Simulation summary

LuOBr, 2D sheet, two layers, parallel, Br over Br by r²SCAN+D3(BJ) -> interlayer binding energy of the bilayer 0.180 J m-2
CuF2 (space group P42/mnm) by LDA -> calculated VBM–CBM gap 0.00 eV
ordered Cr2As0.5P0.5 (space group P4/mmm, #123), 1 + 1 superlattice by r2SCAN (remark: not the ground state; doubtful) -> Debye temperature from elastic constants 439.4 K
Ti2MoCu (space group P4/mmm, #123) by PET-OMat-S (machine-learned potential) -> elastic constant C44 23.71 GPa, isotropic Poisson ratio (VRH) 0.378, longitudinal sound velocity v_l (polycrystalline) 5.205 km/s, polycrystalline shear wave velocity 2.308 km/s, Debye temperature from elastic constants 312.5 K
Dy2VAsO8 (space group I-4m2, #119), 1 + 1 superlattice by PBEsol+U -> average electron effective mass 1.83 m0
Zr2Sn2S4Se3Te (space group P3m1, #156), 4 + 4 superlattice by rev-vdW-DF2 -> average volume per atom 24.8 Å^3/atom
K2AlInSb2 (space group Cm, #8), 3 + 3 superlattice by HSE06 -> average electron effective mass 0.24 m0
Ta3Fe2 (space group I4/mmm, #139) by EAM (force field) -> elastic constant C44 58.72 GPa, Γ-point frequency of the computational cell's topmost phonon branch 213.3 cm^-1, isotropic Poisson ratio (VRH) 0.382, longitudinal sound velocity v_l (polycrystalline) 3.555 km/s, polycrystalline shear wave velocity 1.555 km/s, Debye temperature from elastic constants 212.2 K
LuScMn2Ru2Si2Ge2 (space group C222, #21), 1 + 1 superlattice by MACE-MPA-0 (machine-learned potential) -> Debye temperature from elastic constants 345.0 K
ReB (space group I41/amd, #141) by HSE06 -> calculated VBM–CBM gap 0.00 eV
Hf4Ir3Rh3 (space group Cmmm), 1 + 1 superlattice by rSCAN (remark: doubtful: it includes the strain energy of another functional's geometry) -> E_f -0.85 eV/atom
CuAuAgIn (space group P21/m, #11), 2 + 2 superlattice by PBEsol -> E_f -0.06 eV/atom
Nb5RuSiGe (space group Pmm2), 1 + 1 superlattice by MACE-MPA-0 (machine-learned potential) -> Voigt–Reuss–Hill shear modulus 78.76 GPa, Young's modulus E in the Hill approximation 209.3 GPa, Γ-point frequency of the computational cell's topmost phonon branch 281.6 cm^-1, isotropic Poisson ratio (VRH) 0.329, longitudinal sound velocity v_l (polycrystalline) 6.036 km/s, polycrystalline shear wave velocity 3.050 km/s
scheelite YNbO4 by r2SCAN -> E_f -3.52 eV/atom
Ti4CrMoCo2 (space group P4/mmm, #123), 1 + 1 superlattice by WC -> net magnetic moment μ 0.10 μB/atom
LiBaCaCuO4 (space group Pmm2, #25), 2 + 2 superlattice by PBEsol (remark: doubtful: the gap is so narrow that the bands may be inverted) -> average electron effective mass 1.34 m0
TiIr2 (space group C2/m, #12) by MS1 (remark: doubtful: it includes the strain energy of another functional's geometry) -> E_f -0.80 eV/atom
hexagonal Gd2O3 by DSH -> net magnetic moment μ 2.80 μB/atom
TiMgGa (space group P63/mmc, #194) by HSE06 -> elastic constant C33 205.9 GPa, elastic constant C44 76.51 GPa, isotropic Poisson ratio (VRH) 0.227, longitudinal sound velocity v_l (polycrystalline) 6.170 km/s, polycrystalline shear wave velocity 3.665 km/s, Debye temperature from elastic constants 470.5 K
Sc2Ir4SnGe (space group P4/nmm, #129), 2 + 2 superlattice by BEEF-vdW (remark: doubtful: it includes the strain energy of another functional's geometry) -> E_f -0.67 eV/atom
CsKAgF5 (space group Pmm2, #25), 2 + 2 superlattice by r2SCAN -> theoretical density 3.875 g cm⁻³, average nearest-neighbor distance 2.283 Å, cell length a 4.299 Å, b lattice parameter 6.135 Å, lattice parameter c 12.18 Å, mean Cs–neighbor distance (10 nearest neighbors) 3.128 Å
NaAgCu2Zr2S6 (space group Amm2, #38), 1 + 1 superlattice by r2SCAN (remark: doubtful) -> average electron effective mass 0.68 m0
LaDyCo4B2C2 (space group Amm2, #38), 1 + 1 superlattice by SevenNet-l3i5 (machine-learned potential) (remark: not the ground state) -> average volume per atom 12.3 Å^3/atom
LuScMn2Ru2Si4 (space group C222) by r2SCAN -> average volume per atom 15.6 Å^3/atom
ordered Sn0.5Ge0.5S2 (space group I-4, #82), 1 + 1 superlattice by GLLB-SC -> average electron effective mass 0.45 m0
MoWCo8Pt2 (space group Pmn21, #31), 2 + 2 superlattice by r²SCAN+rVV10 (remark: doubtful) -> net magnetic moment μ 1.02 μB/atom
MnSeTe, sheet, two layers, parallel, Se over Mn by r²SCAN+rVV10 -> calculated VBM–CBM gap 0.00 eV
VWIr4 (space group P2/c, #13), 2 + 2 superlattice by PBEsol -> calculated VBM–CBM gap 0.00 eV
Sr6SeTeS4 (space group C2) by PET-OMat-S (machine-learned potential) -> E_f -2.04 eV/atom
Nb2V2CrMoAl2 (space group Pm, #6), 1 + 1 superlattice by PBEsol -> E_f -0.11 eV/atom
K6OSe2 (space group P-3m1, #164) by mTASK (remark: doubtful) -> harmonic average of the effective mass of holes over crystal directions 7.654 m0
MnPtNi6 (space group P4/mmm, #123), 1 + 1 superlattice by PBEsol+SOC -> density of states within about 0.4 eV of the Fermi energy 1.444 states/eV per atom, highest spin moment of any atom 3.103 μ_B, magnitude of the largest atomic orbital magnetic moment 0.086 μ_B